Compound & Space group & Case & measured & Method & Remark & Result \\
\hline
film of WC(10$\bar{1}$0) on MgO(100) & - & - & - & r²SCAN+rVV10 & - & shortest distance across 2.27 Å; interface dipole 1.49 eV \\
Ag(110)/BaMgF$_{4}$(010) interface & - & - & - & r²SCAN+rVV10 with HSE06 band edges & this method failed a lab check: a barrier's change between two metals on one substrate & electron barrier 2.75 eV; hole barrier 6.72 eV \\
In$_{0.25}$Ga$_{0.75}$As$_{0.25}$Sb$_{0.75}$–In$_{x}$Al$_{1-x}$As (x = 0.5625) heterointerface, strained to InP (001) & - & - & - & HSE06+SOC & - & electron barrier from the first layer into the second -0.0709 eV; hole barrier from the first layer into the second 0.961 eV; calculated first layer's gap 0.403 eV; calculated second layer's gap 1.29 eV \\
CaHfO$_{3}$ & R3c & - & - & DFT (r2SCAN) & - & bulk modulus 165 GPa \\
Ru/InP(110) & - & - & Ru on InP: Schottky barrier for holes 0.57 eV (in air) & r²SCAN with HSE06 band edges & this method failed a lab check: a barrier's change between two contacts on one III–V crystal; this method failed a lab check: a barrier's change between two nitrides or other such compounds on Si or Ge & electron barrier 0.0588 eV; hole barrier 1.28 eV \\
RbI(100) grown on BeO(10$\bar{1}$0) & - & - & - & r²SCAN+rVV10 with HSE06 band edges & - & valence offset (film less substrate) 2.39 eV; conduction offset (film less substrate) -2.60 eV \\
film of NaCl(100) on Mg$_{3}$NF$_{3}$(100) & - & - & - & r²SCAN+rVV10 & - & work of separation 0.418 J/m²; shortest distance across 2.38 Å; interface dipole 0.603 eV \\
lithium niobate-structured LiTaO$_{3}$(10$\bar{1}$0) covered by Pt(111) & - & - & - & r²SCAN+rVV10 & - & spacing 1.98 Å \\
interface between Pd$_{3}$Hf and Al$_{2}$O$_{3}$ & - & - & - & r²SCAN with HSE06 band edges & a learned potential made the glass; doubtful & hole barrier 3.98 eV \\
film of SiTe$_{2}$(0001) on Li$_{2}$Te(111) & - & - & - & r²SCAN+rVV10 & - & shortest distance across 2.95 Å; interface dipole 0.557 eV \\
defect pyrochlore KTaO$_{3}$ & - & - & - & a fit to the RPA's screening (on r²SCAN's bands) & - & inverse range of the screening 1.33 Å⁻¹ \\
monolayer antimonene on NbC(100) & - & - & - & r²SCAN+rVV10 with HSE06 band edges & this method failed a lab check: a barrier's change between two contacts, against spectra & electron barrier 0.407 eV; hole barrier 1.06 eV \\
Fm-3m Al(110) on P63/m Si3N4(10-10), fit 2 & - & - & - & r²SCAN+rVV10 & this method failed a lab check: work of separation & work of separation 2.75 J/m² \\
NiCuAl$_{3}$ & P3m1 & species: Al, start: crystal & - & DFT-PBEsol & - & energy given off on taking up solid Al 0.02 eV per Al atom; mass that the first step takes up as Al 26.6 % \\
TiN(001) on KBr(110) (rock salt structure) & - & - & - & r²SCAN+rVV10 with HSE06 band edges & - & electron barrier 1.36 eV \\
Pt(100)/ZnSe(100) interface, fit 2 & - & - & Pt on ZnSe: Schottky barrier for electrons 1.4 eV (298 K, vacuum-cleaved surface, photoresponse) & r²SCAN+rVV10 with HSE06 band edges & this method failed a lab check: a barrier's change between two metals on one substrate & electron barrier 1.31 eV; hole barrier 1.03 eV \\